Formula	Space group	System	Method	Remark	Result
CoNi2Si6	Immm	-1.5% biaxial strain in the (001) plane	PBEsol	-	density of states N(E) averaged over approximately E_F ± 0.2 eV 0.134 states/eV per atom
SrFe2HfO6	#155	-	PBE	-	density of states N(E) averaged over approximately E_F ± 0.2 eV 0.455 states/eV per atom; spin polarisation near the Fermi level -63.34 %; max. atomic spin moment m_s 2.781 Bohr magnetons
rocksalt hafnium nitride	-	at a pressure of 10 GPa	LDA	-	density of states N(E) averaged over approximately E_F ± 0.2 eV 0.284 states/eV per atom; mean magnitude of the group velocity on the Fermi surface 11.51 10⁵ m/s
Zr2WTiSi4	#6	-	r2SCAN	-	density of states N(E) averaged over approximately E_F ± 0.2 eV 0.476 states/eV per atom
NbRu2Ag	#225	-	PBEsol	-	density of states N(E) averaged over approximately E_F ± 0.2 eV 1.219 states/eV per atom; mean magnitude of the group velocity on the Fermi surface 3.314 10⁵ m/s
ErYGaCd	#216	-	PBEsol	-	density of states N(E) averaged over approximately E_F ± 0.2 eV 1.889 states/eV per atom; mean magnitude of the group velocity on the Fermi surface 1.373 10⁵ m/s; spin polarisation near the Fermi level -63.47 %; max. atomic spin moment m_s 2.450 Bohr magnetons
Pt2CuIn	#123	-	r2SCAN	-	density of states N(E) averaged over approximately E_F ± 0.2 eV 0.261 states/eV per atom; mean magnitude of the group velocity on the Fermi surface 6.768 10⁵ m/s
LuAuGe	#186	uniaxial strain ε = -1% along [0001]	PBE	doubtful	density of states N(E) averaged over approximately E_F ± 0.2 eV 0.152 states/eV per atom
HfZrTiN3	#156	-	SCAN	-	density of states N(E) averaged over approximately E_F ± 0.2 eV 0.329 states/eV per atom
NbMoRhCo	#47	at a pressure of 7.5 GPa	PW91	-	density of states N(E) averaged over approximately E_F ± 0.2 eV 0.862 states/eV per atom; mean magnitude of the group velocity on the Fermi surface 4.966 10⁵ m/s
Si4GeC3	#215	-	PBE	doubtful	density of states N(E) averaged over approximately E_F ± 0.2 eV 0.116 states/eV per atom
Sr2TiMnO6	P4/mmm	+2% uniaxial strain along [100], other dimensions held	LDA	not the ground state; doubtful	density of states N(E) averaged over approximately E_F ± 0.2 eV 0.127 states/eV per atom; spin polarisation near the Fermi level 92.32 %
Zr6NiTe2	#189	(10-10) biaxial strain, ε = -0.8%	LDA	-	density of states N(E) averaged over approximately E_F ± 0.2 eV 0.611 states/eV per atom; strain energy 1.910 meV/atom; mean in-plane normal stress in the tension-positive convention -1.899 GPa
RuNiSi4	#123	(110) biaxial strain, ε = +3%	PBEsol	-	density of states N(E) averaged over approximately E_F ± 0.2 eV 0.356 states/eV per atom
NiPt3Si4	#6	-	r2SCAN+rVV10	-	density of states N(E) averaged over approximately E_F ± 0.2 eV 0.266 states/eV per atom
ordered Ta0.5Nb0.5P	#166	-	PBE	-	density of states N(E) averaged over approximately E_F ± 0.2 eV 0.738 states/eV per atom; mean magnitude of the group velocity on the Fermi surface 6.147 10⁵ m/s; isotropically averaged Drude plasma energy 7.695 eV; free-carrier plasma energy in the ab plane 7.693 eV; Drude plasma energy ħω_p along the c axis 7.699 eV; product of resistivity and electron mean free path, averaged over directions 6.006 10⁻¹⁶ Ω m²
NbWSe2Te2	#156	(0001) biaxial strain, ε = -1.5%	optB88-vdW	-	density of states N(E) averaged over approximately E_F ± 0.2 eV 0.555 states/eV per atom; strain energy 5.745 meV/atom; mean in-plane normal stress in the tension-positive convention -2.516 GPa
Sr2AsNbTe6	#164	-	PBEsol	-	density of states N(E) averaged over approximately E_F ± 0.2 eV 0.462 states/eV per atom
FeMnPtNi	#47	-	PBEsol	not the ground state	density of states N(E) averaged over approximately E_F ± 0.2 eV 1.153 states/eV per atom; mean magnitude of the group velocity on the Fermi surface 2.820 10⁵ m/s; spin polarisation near the Fermi level 28.67 %; max. atomic spin moment m_s 2.553 Bohr magnetons
PtNi3Ge2Si2	#6	-	r2SCAN	-	density of states N(E) averaged over approximately E_F ± 0.2 eV 0.288 states/eV per atom
Mn2CuAl	Pmmm	-	r2SCAN+rVV10	-	density of states N(E) averaged over approximately E_F ± 0.2 eV 0.609 states/eV per atom; mean magnitude of the group velocity on the Fermi surface 3.734 10⁵ m/s; spin polarisation near the Fermi level -53.06 %; max. atomic spin moment m_s 3.258 Bohr magnetons
HfMn	Pm-3m	-	AM05	-	density of states N(E) averaged over approximately E_F ± 0.2 eV 1.226 states/eV per atom; mean magnitude of the group velocity on the Fermi surface 3.520 10⁵ m/s; spin polarisation near the Fermi level -63.11 %; max. atomic spin moment m_s 0.847 Bohr magnetons
SnSi4CGe4	#8	(001) biaxial strain, ε = +1.6%	PBEsol	-	density of states N(E) averaged over approximately E_F ± 0.2 eV 0.085 states/eV per atom; strain energy 5.041 meV/atom; mean in-plane normal stress in the tension-positive convention 2.564 GPa
rocksalt indium monotelluride	-	at a pressure of 1 GPa	PBEsol+D3	-	density of states N(E) averaged over approximately E_F ± 0.2 eV 0.420 states/eV per atom